## Al adatom on Al-terminated D513 Ni2Al3(0001), without reconstruction, thermodynamically most stable termination
PBEsol results
remark: not checked against measurements; this ideal face wouldn't be stable in equilibrium
effective formation energy (against the bulk, stoichiometric crystal at 300 °C): -0.06 eV

## the reaction W(C6H6)2(g) + 2 SiH4(g) → WSi2(s) + 2 C6H6(g) + 4 H2(g)
ωB97M(2) with measured sublimation enthalpies and rev-vdW-DF2's formation energy of the solid results
remark: the same calculation in ωB97M-V missed its lab check
reaction enthalpy at 298 K: -3.02 eV

## HfZrO4 (Pc), hydrogen–aluminum defect pair (H(i)–Al(Hf)), ordered alloy, lowest-energy configuration for each charge state
HSE06 results
remark: not checked against measurements
relaxation volume (charge 0): -0.8 Å³
slope of the formation energy with tensile biaxial strain in the (001) plane (charge 0): 34 meV/%
slope of the formation energy with tensile strain under uniaxial stress along [100] (charge 0): -57 meV/%

## α-Al2O3 (R-3c), arsenic interstitial (As(i))
HSE06 results
remark: the guest may have taken a host atom's site
distance from the As atom to its nearest neighbour, O (charge +5): 1.75 Å
distance from the As atom to its nearest neighbour, Al (charge -3): 2.14 Å